Computed values

Task: estimate the transition-state theory on rev-vdW-DF2//r²SCAN+rVV10 result for the reaction [Cl]* + Ru(EtCp)2 → EtCp* + [Cl]Ru(EtCp) (Ru(EtCp)2 = bis(ethylcyclopentadienyl)ruthenium) at a full inhibitor layer of dichlorodimethylsilane (bound by SiMe2Cl2 → SiC2H6Cl* + Cl*; 1.7 per nm²) on TiN (100), bare (1.78 nm² supercell, gas pressure 10 Pa) (remark: not checked against measurements; no saddle was found; the products lie above the transition state; with estimated vibrations).
Answer: log10 of the net rate per site in s⁻¹, ignoring competing reactions (150 °C) -34.1, log10 of the net rate per site in s⁻¹, ignoring competing reactions (250 °C) -27.1 and log10 of the net rate per site in s⁻¹, ignoring competing reactions (350 °C) -22.3

Task: estimate the transition-state theory on rev-vdW-DF2//r²SCAN+rVV10 result for the reaction C11H19O2* + H* → Hthd at a full inhibitor layer of 2,2,6,6-tetramethyl-3,5-heptanedione (enol) (bound by Hthd + OH* → C11H19O2* + H2O; 1.4 per nm²) on amorphous SiO2 film surface with an areal OH density of 4.1/nm² (slab cell with a surface area of 1.45 nm²) (remark: r2SCAN+rVV10 missed its lab check on layers' densities and losses; one patch of a glass that a learned potential made; the loss may only thin the layer; the reference surface relaxed to a lower form; the slab has a lower form).
Answer: log10 of the net rate per site in s⁻¹, ignoring competing reactions (150 °C) -16.4, log10 of the net rate per site in s⁻¹, ignoring competing reactions (250 °C) -9.7, log10 of the net rate per site in s⁻¹, ignoring competing reactions (350 °C) -5.3 and log10 of the net rate per site in s⁻¹, ignoring competing reactions (450 °C) -2.3

Q: What does transition-state theory on rev-vdW-DF2//r²SCAN+rVV10 give for the reaction [C4H4N]* + Mo(CO)6 → [C4H4N]Mo(CO)5* + CO at a full inhibitor layer of pyrrole (bound by pyrrole → C4H4N* + ½ H2; 4.7 per nm²), less one molecule per cell, on clean (110) facet of W (1.48 nm² supercell, gas pressure 10 Pa) (remark: not checked against measurements; from a constrained structure, not a true saddle; the final products' energy is unknown; with estimated vibrations)?
A: The log10 of the net rate per site in s⁻¹, ignoring competing reactions (150 °C) is -35.0, the log10 of the net rate per site in s⁻¹, ignoring competing reactions (250 °C) is -28.8 and the log10 of the net rate per site in s⁻¹, ignoring competing reactions (350 °C) is -24.6.

Q: What does transition-state theory on optB88-vdW//r²SCAN+rVV10 give for the reaction N-H* + Ru(tmm)(CO)3 → N-Ru(CO)3(tmm·H)* (Ru(tmm)(CO)3 = tricarbonyl(trimethylenemethane)ruthenium) at a full inhibitor layer of butylamine (bound by BuNH2 → C4H11N*; 1.7 per nm²), less one molecule per cell, on amorphous Si3N4 with 4.3 NH2 and 4.3 NH per nm² (1.16 nm² cell, gas at 10 Pa) (remark: not checked against measurements; a lower path may exist; from a constrained structure, not a true saddle; its edge-sharing tetrahedra may be unusually reactive; one patch of a glass that a learned potential made; the product can fall back, so it assumes a further step that takes 1 s; the slab has a lower form; the true top may be higher; with estimated vibrations)?
A: The log10 of the net rate per site in s⁻¹, ignoring competing reactions (150 °C) is -10.2, the log10 of the net rate per site in s⁻¹, ignoring competing reactions (250 °C) is -10.8 and the log10 of the net rate per site in s⁻¹, ignoring competing reactions (350 °C) is -11.2.

Q: What does transition-state theory on r²SCAN+rVV10 give for the reaction [C5H5N]* + Ru(chd)(CO)3 → [C5H5N]Ru(chd)(CO)2* + CO (Ru(chd)(CO)3 = tricarbonyl(1,3-cyclohexadiene)ruthenium) at a full inhibitor layer of pyridine (bound by pyridine → pyridine*; 2.5 per nm²) on bare Ru(0001) (1.57 nm² cell, gas at 10 Pa) (remark: not checked against measurements; with estimated vibrations)?
A: The log10 of the net rate per site in s⁻¹, ignoring competing reactions (150 °C) is -14.4, the log10 of the net rate per site in s⁻¹, ignoring competing reactions (250 °C) is -12.4 and the log10 of the net rate per site in s⁻¹, ignoring competing reactions (350 °C) is -11.0.

Task: estimate the transition-state theory on optB88-vdW//r²SCAN+rVV10 result for the reaction O-H* + Ru(chd)(CO)3 → O-Ru(CO)3(chd·H)* (Ru(chd)(CO)3 = tricarbonyl(1,3-cyclohexadiene)ruthenium) on amorphous Al2O3 film surface with an areal OH density of 7.2/nm² (1.11 nm² supercell, gas pressure 10 Pa) (remark: r2SCAN+rVV10 missed its lab check on sticking probabilities; a lower path may exist; one patch of a glass that a learned potential made; the product can fall back, so it assumes a further step that takes 1 s; the slab has a lower form; with estimated vibrations).
Answer: log10 of the net rate per site in s⁻¹, ignoring competing reactions (150 °C) -14.1, log10 of the net rate per site in s⁻¹, ignoring competing reactions (250 °C) -14.1, log10 of the net rate per site in s⁻¹, ignoring competing reactions (350 °C) -14.1 and log10 of the net rate per site in s⁻¹, ignoring competing reactions (450 °C) -14.1

Task: estimate the transition-state theory on ωB97M-V//r²SCAN+rVV10 result for the reaction Hf(NMe2)4 → HfC8H24N4(H)* (in which the surface's O-H bond parts, with what it took from the surface in brackets; Hf(NMe2)4 = tetrakis(dimethylamido)hafnium) at a full inhibitor layer of methanesulfonic acid (bound by MeSO3H + OH* → CH3SO3* + H2O; 4.2 per nm²) on amorphous HfO2 film surface with an areal OH density of 6.7/nm² (1.19 nm² supercell, gas pressure 10 Pa) (remark: not checked against measurements; a product has no bond to the surface, and might desorb; one patch of a glass that a learned potential made; other bonds change too; the product can fall back, so it assumes a further step that takes 1 s; with estimated vibrations).
Answer: log10 of the net rate per site in s⁻¹, ignoring competing reactions (150 °C) -16.0, log10 of the net rate per site in s⁻¹, ignoring competing reactions (250 °C) -16.3 and log10 of the net rate per site in s⁻¹, ignoring competing reactions (350 °C) -17.0